formula; symmetry; system; method; mean change in bond length on relaxing from the ideal cut [%]; largest distance between nuclei across the wire [Å]
TiSi₂; #63; unsupported Ø 1.04 nm nanowire with [100] axial orientation, made, Ti₇Si₁₄ per period, 21 atoms in total; r²SCAN; -0.9; 9.8